Computed values

At the r²SCAN level, Ba4Ir (space group I41/amd) shows a N(E_F) including spin-orbit coupling of 0.85 per eV per atom.

According to r²SCAN, orthorhombic Au2Cu3Mn (space group Fddd) has a N(E_F) including spin-orbit coupling of 0.32 per eV per atom.

According to r²SCAN, Hf3Sn (space group I4/mmm) has a N(E_F) including spin-orbit coupling of 0.58 per eV per atom.

At the r²SCAN level, rhombohedral Cr8TaZr3 (space group R3m) shows a N(E_F) including spin-orbit coupling of 0.50 per eV per atom and an E_coh (SOC) of 4.20 eV/atom.

According to r²SCAN, tetragonal SnGaRh2La (space group P4/nmm) has a N(E_F) including spin-orbit coupling of 0.77 per eV per atom.

According to r²SCAN, tetragonal InTh2 (space group I4/mcm) has a N(E_F) including spin-orbit coupling of 0.78 per eV per atom.

At the r²SCAN level, hexagonal SnAgCa (space group P-6m2) shows a N(E_F) including spin-orbit coupling of 0.21 per eV per atom.

At the r²SCAN level, Hf6Zr2Mn (space group P-62m) shows a N(E_F) including spin-orbit coupling of 0.81 per eV per atom and an E_coh (SOC) of 5.58 eV/atom.

At the r²SCAN level, tetragonal Pt6FeMg (space group P4/mmm) shows a N(E_F) including spin-orbit coupling of 0.73 per eV per atom and an E_coh (SOC) of 5.10 eV/atom.

According to r²SCAN, tetragonal Au2BaSi (space group I-42d) has a N(E_F) including spin-orbit coupling of 0.10 per eV per atom.

At the r²SCAN level, K3NaIr2O9 (space group P63/mmc) shows a N(E_F) including spin-orbit coupling of 0.44 per eV per atom and an E_coh (SOC) of 4.03 eV/atom.

At the r²SCAN level, tetragonal Au8Cr (space group I4/mmm) shows a N(E_F) including spin-orbit coupling of 0.30 per eV per atom.

At the r²SCAN level, Sr5Tl3 (space group I4/mcm) shows a N(E_F) including spin-orbit coupling of 0.85 per eV per atom.

According to r²SCAN, PdAu4Zn3 (space group I4/mmm) has a N(E_F) including spin-orbit coupling of 0.26 per eV per atom.

According to r²SCAN, monoclinic Au2Sr2Ba (space group P2_1/m) has a N(E_F) including spin-orbit coupling of 0.61 per eV per atom.

According to r2SCAN+rVV10, La5BiAs4 (space group R-3m) has a N(E_F) including spin-orbit coupling of 0.16 per eV per atom.

According to r²SCAN, trigonal Sn2CuCoSc2 (space group P3m1) has a N(E_F) including spin-orbit coupling of 0.46 per eV per atom.

According to r²SCAN, hexagonal Au3Rh2Zr3 (space group P-62m) has a N(E_F) including spin-orbit coupling of 0.58 per eV per atom.

At the r²SCAN level, tetragonal AlGaPt2Sr (space group I-4m2) shows a N(E_F) including spin-orbit coupling of 0.43 per eV per atom.

At the r²SCAN level, monoclinic Sn8Ag4Ba3 (space group C2/m) shows a N(E_F) including spin-orbit coupling of 0.28 per eV per atom.

According to r²SCAN, cubic Pt4Mg8B (space group Fd-3m) has a N(E_F) including spin-orbit coupling of 0.22 per eV per atom and an E_coh (SOC) of 3.79 eV/atom.

According to r²SCAN, tetragonal Sn4Au3Sr2Ge (space group P-4m2) has a N(E_F) including spin-orbit coupling of 0.30 per eV per atom.

According to r²SCAN, WIr3Ga2 (space group P4/mmm) has a N(E_F) including spin-orbit coupling of 0.36 per eV per atom.

At the r²SCAN level, Pd6SnTeS (space group I4mm) shows a N(E_F) including spin-orbit coupling of 0.51 per eV per atom.

At the r²SCAN level, tetragonal Au3NbTi4 (space group P4/mmm) shows a N(E_F) including spin-orbit coupling of 0.94 per eV per atom.

According to r²SCAN, quasi-skutterudite Sn13Ir4Sr3 has a N(E_F) including spin-orbit coupling of 0.49 per eV per atom.

At the r²SCAN level, Ag9Ga2Sn (space group P4/mmm) shows a N(E_F) including spin-orbit coupling of 0.31 per eV per atom.

According to r²SCAN, orthorhombic Al3Pt (space group Cmcm) has a N(E_F) including spin-orbit coupling of 0.27 per eV per atom and an E_coh (SOC) of 4.65 eV/atom.

At the r²SCAN level, orthorhombic Ir2Rh3Fe3 (space group Pmmm) shows a N(E_F) including spin-orbit coupling of 0.76 per eV per atom and an E_coh (SOC) of 5.41 eV/atom.

According to r²SCAN, La2Ni3IrAs4 (space group P-4m2) has a N(E_F) including spin-orbit coupling of 0.37 per eV per atom.

At the r2SCAN+rVV10 level, HgSn3SbAs (space group P21/m) shows a N(E_F) including spin-orbit coupling of 0.40 per eV per atom.

At the r²SCAN level, orthorhombic Au6Cu5Fe (space group Immm) shows a N(E_F) including spin-orbit coupling of 0.33 per eV per atom.